Calculated properties

compound; space group; case; theory; remark; result; observed
ZnAl3ZrN5; P2_1; -; HSE06 hybrid DFT; -; lattice thermal conductivity along the most conductive direction at 300 K from the Boltzmann transport equation with HSE06 28.41 W/(m K); -
CoMn2GeTe2; P6_3/mmc; -; r2SCAN meta-GGA; -; average volume per atom 21 Å^3/atom; -
CdInGaGeN4; P1; -; r2SCAN meta-GGA; -; average volume per atom 13 Å^3/atom; -
PbHfS3; R3c; -; HSE06, on the structure from r²SCAN+rVV10, of the electrons alone, at long wavelengths; -; "HSE06-calculated refractive-index anisotropy Δn 0.177; n_HSE06 2.988"; -
V8C7; Fm-3m; -; r2SCAN meta-GGA; -; calculated band gap Eg 0.0 eV; V8C7 (phase not stated): band gap = 0 eV (metallic, no gap)
Zn2BeO3; Cmc21; -; r2SCAN meta-GGA; -; average volume per atom 10 Å^3/atom; -
diselenium pentoxide; P2_1/c; -; HSE06 hybrid DFT; -; calculated lowest direct bandgap 4.70 eV; -
NbTeS4; P2_1/c; -; r2SCAN meta-GGA; -; "minimum plasma frequency over polarization directions 0.21 eV; plasma frequency anisotropy ωp,mid/ωp,max along the principal axes 0.70; integrated solar absorptance A_sol of an optically flat surface 59 %; daylight transmittance at a film thickness of 10 nm 72 %; plasmonic quality factor −ε1/ε2 at 633 nm 0.00; R at 633 nm 39 %"; -
AcNb2O6; P4/mmm; -; r²SCAN, from the optical spectrum; -; Drude plasma frequency 2.98 eV; -
LaY3O6; Ia-3; -; HSE06 hybrid DFT; -; calculated band gap Eg 5.5 eV; -
WReO4; P2_12_12; -; r²SCAN+U; -; incompressibility 269 GPa; -
WNiB; Cmcm; -; DFT (PBEsol); -; formation energy per atom -0.3 eV per atom; -
Ti6Ge2N9(0001) surface; R-3m; -; r2SCAN meta-GGA; -; surface energy γ 0.1 J/m^2; -
Cu3Ta2O8; P-1; -; r²SCAN+U; -; incompressibility 129 GPa; -
ordered KSn0.25Si1.75As3; C2/c; -; HSE06 hybrid DFT; -; calculated lowest direct bandgap 1.61 eV; -
ordered Hf0.75Ti0.25NiGe(111) surface; I-42m; ISPIN = 1; r2SCAN meta-GGA; may be polar; surface energy γ 2.4 J/m^2; -
Ni2Be6Si; I4_1/amd; -; r2SCAN meta-GGA; -; net spin moment 0.0 Bohr magnetons per atom; -
CaMgZn2O4; Pmn21; -; r2SCAN meta-GGA; -; net spin moment 0.0 Bohr magnetons per atom; -
Lu3Mg2AlTi2O12; I4_1/acd; -; r2SCAN meta-GGA; -; "rigidity modulus 80 GPa; modulus of elasticity in tension 207 GPa"; -
Se3S; P3_121; -; r²SCAN+rVV10; -; incompressibility 20 GPa; -
phosphorus oxynitride; Cc; -; GW (G0W0 from r²SCAN); -; calculated band gap Eg 8.1 eV; -
(CF4)(NOF3); R3m; -; HSE06 hybrid DFT; -; calculated lowest direct bandgap 8.09 eV; -
CuBe4O4F; P3m1; -; r²SCAN+U; -; "BTE-calculated LTC along the a axis at 300 K using r2SCAN+U 83.20 W/(m K); lattice contribution to the thermal conductivity along b at 300 K (Peierls–Boltzmann equation, r2SCAN with a Hubbard U correction) 83.20 W/(m K); lattice thermal conductivity along the c axis at 300 K (BTE, r2SCAN+U) 17.07 W/(m K); largest principal value of the r2SCAN+U BTE lattice thermal conductivity tensor at 300 K 83.20 W/(m K); r2SCAN+U BTE phonon MFP at 50% thermal conductivity accumulation at 300 K 38.5 nm; average κL at 300 K without isotope scattering (r2SCAN+U, phonon BTE) 62.07 W/(m K)"; -
ZnSi22P6H6; R-3; -; r2SCAN meta-GGA; -; net spin moment 0.0 Bohr magnetons per atom; -
ZnMnIn4O8; F-43m; -; r²SCAN+U; -; average volume per atom 13 Å^3/atom; -
chromium mononitride; P6_3/mmc; -; HSE06 hybrid DFT; -; calculated lowest direct bandgap 2.46 eV; -
ordered Sn0.5Ge0.5Se0.5S0.5; R3m; -; HSE06 hybrid DFT; -; calculated lowest direct bandgap 0.98 eV; -
potassium aluminate; Pbca; temperature: 300, mass of: K, mass: 85.5; Boltzmann equation in PET-MAD, on a structure that the potential relaxed and DFT didn't, with K's mass set to 85.5; -; "orientationally averaged κph at T = 300 K from the BTE with a machine-learned force field and an artificial mass for one element 1.71 W/(m K); largest principal value of the MLIP-BTE lattice thermal conductivity tensor at 300 K after mass substitution on one element 1.89 W/(m K); Boltzmann-transport lattice thermal conductivity κl along the poorest-conducting direction at 300 K from a machine-learned force field after mass substitution on one element 1.62 W/(m K); ratio of κph along the most conductive direction to that along the least conductive at 300 K with one element assigned a different mass (Boltzmann transport, ML force field) 1.17; MLIP-BTE mean phonon thermal conductivity κph at 300 K with no isotopic disorder and the atomic mass of one element replaced 1.71 W/(m K); MLIP-BTE average phonon linewidth normalized by frequency at 300 K with mass substitution on one element 5.27 %"; -
Bi2TeS2; R3m; -; r²SCAN+rVV10; -; net spin moment 0.0 Bohr magnetons per atom; -
AgZnScTe3; R3m; -; r2SCAN meta-GGA; -; incompressibility 50 GPa; -
KAl2GeAs; P3m1; -; r²SCAN+rVV10; -; calculated band gap Eg 0.5 eV; -
RuBeSi; Fdd2; temperature: 300; r2SCAN meta-GGA; -; "maximum directional lattice thermal conductivity at 300 K from the Boltzmann transport equation with r2SCAN 27.63 W/(m K); lattice contribution to the thermal conductivity at 300 K (directional average, single isotope per element, r2SCAN + BTE) 25.85 W/(m K); four-phonon contribution to the total scattering rate of heat-carrying phonons at 300 K (BTE, r2SCAN) 2.2 %; phonon mean-free-path at a normalised accumulated thermal conductivity of 0.5 at 300 K (Peierls–Boltzmann equation, r²SCAN) 67.5 nm; κL along a at 300 K (BTE, r2SCAN) 24.39 W/(m K); b-axis κl at T = 300 K obtained by solving the BTE with the r²SCAN functional 27.63 W/(m K)"; -